At the MACE-MPA-0 (machine-learned potential) level, Co6Ti2ScLu3 (Cm, No. 8) shows an aggregate shear-wave velocity VS of 2.258 km s⁻¹ and a Debye temperature derived from elastic moduli of 300.4 K.
At the r2SCAN level, ordered Sn0.25Ge0.375Si0.375 (Cmm2, No. 35) shows an aggregate shear-wave velocity VS of 3.245 km s⁻¹ and a Debye temperature derived from elastic moduli of 368.0 K.
At the PBEsol level, Pt2Ti2SiGe (P-4m2, No. 115) shows an aggregate shear-wave velocity VS of 2.683 km s⁻¹ and a Debye temperature derived from elastic moduli of 348.6 K.
According to PBEsol, Sn2CdZnLa3 (Imm2, No. 44) has an aggregate shear-wave velocity VS of 1.934 km s⁻¹ and a Debye temperature derived from elastic moduli of 210.5 K.
At the PBEsol level, ordered PbSe0.5S0.5 (P4/mmm, No. 123) shows an aggregate shear-wave velocity VS of 1.953 km s⁻¹ and a Debye temperature derived from elastic moduli of 215.3 K.
According to PET-MAD-S 1.6 (machine-learned potential), Sc6BiSb2S3 (C2/m) has an aggregate shear-wave velocity VS of 3.107 km s⁻¹ and a Debye temperature derived from elastic moduli of 369.1 K.
According to HISS, TiVGaAl (Pmmm) has an aggregate shear-wave velocity VS of 3.843 km s⁻¹ and a Debye temperature derived from elastic moduli of 518.7 K.
At the BEEF-vdW level, ZnSr2O3 (Immm, No. 71) shows an aggregate shear-wave velocity VS of 2.974 km s⁻¹ and a Debye temperature derived from elastic moduli of 394.1 K.
According to PBEsol, ordered Ga0.25Al0.75N (Cm, No. 8) has an aggregate shear-wave velocity VS of 5.378 km s⁻¹ and a Debye temperature derived from elastic moduli of 807.6 K.
According to N12, ZnHgMg2Te4 (Pmm2, No. 25) has an aggregate shear-wave velocity VS of 1.694 km s⁻¹ and a Debye temperature derived from elastic moduli of 177.4 K.
According to PBEsol, InTlSr2Br2Cl4 (P1, No. 1) has an aggregate shear-wave velocity VS of 1.199 km s⁻¹ and a Debye temperature derived from elastic moduli of 123.9 K.
At the SOGGA11 level, NiIrW2 (Pmm2, No. 25) shows an aggregate shear-wave velocity VS of 2.705 km s⁻¹ and a Debye temperature derived from elastic moduli of 368.9 K.
According to PET-OMat-S (machine-learned potential), ScTaTiFe3 (I4/mmm) has an aggregate shear-wave velocity VS of 3.132 km s⁻¹ and a Debye temperature derived from elastic moduli of 430.6 K.
According to PET-OMAD-S (machine-learned potential), Zr4C3P (Pm-3m, No. 221) has an aggregate shear-wave velocity VS of 4.363 km s⁻¹ and a Debye temperature derived from elastic moduli of 597.7 K.
At the PBEsol level, Fe3ZnY2 (R-3m, No. 166) shows an aggregate shear-wave velocity VS of 2.443 km s⁻¹ and a Debye temperature derived from elastic moduli of 325.4 K.
According to HSE06, Al3InP3Sb (P3m1, No. 156) has an aggregate shear-wave velocity VS of 3.340 km s⁻¹ and a Debye temperature derived from elastic moduli of 384.6 K.
At the HSE06 level, GaZnZr2Sc4C2 (I4/mmm, No. 139) shows an aggregate shear-wave velocity VS of 4.549 km s⁻¹ and a Debye temperature derived from elastic moduli of 569.7 K.
At the Stillinger-Weber (force field) level, Hg3CdTe3Se (Cm, No. 8) shows an aggregate shear-wave velocity VS of 1.492 km s⁻¹ and a Debye temperature derived from elastic moduli of 156.5 K.
At the Stillinger-Weber (force field) level, Hg2Cd2SeS2Te (Pm, No. 6) shows an aggregate shear-wave velocity VS of 1.932 km s⁻¹ and a Debye temperature derived from elastic moduli of 212.4 K.
At the MACE-MPA-0 (machine-learned potential) level, La4NiPt3Bi4 (P-43m) shows an aggregate shear-wave velocity VS of 1.815 km s⁻¹ and a Debye temperature derived from elastic moduli of 200.9 K.
At the PBEsol level, Ga5ZnHf2 (Cmmm, No. 65) shows an aggregate shear-wave velocity VS of 2.771 km s⁻¹ and a Debye temperature derived from elastic moduli of 358.9 K.
At the MACE-MPA-0 (machine-learned potential) level, ZnHg2CdTeS3 (Cm, No. 8) shows an aggregate shear-wave velocity VS of 1.577 km s⁻¹ and a Debye temperature derived from elastic moduli of 174.9 K.
According to r2SCAN, M'-LuTaO4 (P2/c) has an aggregate shear-wave velocity VS of 2.795 km s⁻¹ and a Debye temperature derived from elastic moduli of 405.6 K.
According to PBEsol, CdZnLi2Rb2Se4 (C222, No. 21) has an aggregate shear-wave velocity VS of 1.843 km s⁻¹ and a Debye temperature derived from elastic moduli of 208.9 K.
According to PBEsol, Mg2PbSnSe4 (P2/m) has an aggregate shear-wave velocity VS of 2.256 km s⁻¹ and a Debye temperature derived from elastic moduli of 259.5 K.
According to HSE06, KCs3RbF5 (Cm, No. 8) has an aggregate shear-wave velocity VS of 1.696 km s⁻¹ and a Debye temperature derived from elastic moduli of 192.1 K.
According to PBEsol, ScNi (Cmcm, No. 63) has an aggregate shear-wave velocity VS of 2.483 km s⁻¹ and a Debye temperature derived from elastic moduli of 330.8 K.
According to PET-OMat-S (machine-learned potential), Pt6Ti2HfSr3 (Cmmm, No. 65) has an aggregate shear-wave velocity VS of 1.693 km s⁻¹ and a Debye temperature derived from elastic moduli of 205.8 K.
At the PBEsol level, HfPtGa2 (Cmcm) shows an aggregate shear-wave velocity VS of 2.158 km s⁻¹ and a Debye temperature derived from elastic moduli of 284.1 K.
According to MACE-MPA-0 (machine-learned potential), InCd2Sc3La3Mg3 (Imm2, No. 44) has an aggregate shear-wave velocity VS of 2.066 km s⁻¹ and a Debye temperature derived from elastic moduli of 230.1 K.
According to PET-OMat-S (machine-learned potential), Mg4Sr2Ba2SiGe3 (I4mm, No. 107) has an aggregate shear-wave velocity VS of 2.575 km s⁻¹ and a Debye temperature derived from elastic moduli of 278.9 K.
At the r2SCAN level, In3AlAs2P2 (Fmm2) shows an aggregate shear-wave velocity VS of 2.730 km s⁻¹ and a Debye temperature derived from elastic moduli of 307.5 K.